Computed values

Compound & Symmetry & Theory & Result \\
\hline
rhombohedral ordered TiSe1.5Te0.5 & R3m, #160 & r2SCAN+rVV10 & volume per atom 23.6 A^3/atom \\
tetragonal Mg2La2Sb2N & I4/mmm, #139 & r2SCAN & bulk modulus B 64 GPa \\